Computed values

| Crystal | System | Method | Remark | Change in potential energy ΔU at t = 409.3 fs [eV] | Change in potential energy ΔU at t = 535.3 fs [eV] |
|---|---|---|---|---|---|
| Si(100)-(2×1):Br with one Br per dimer Si atom | one impact of a neutral 25 eV Xe atom, normal incidence aimed 0.93 Å from Br and 0.70 Å from Si, the first 2.1 Å above the top and the second at the top, slab at 0 K, host's highest atom as depth zero with negative values above it | r²SCAN molecular dynamics | one trajectory, not a mean | 12.92 | 10.47 |